HSE06 predicts that ScAlSi2O7 (C2) has a theoretical smallest direct gap of 6.544 eV.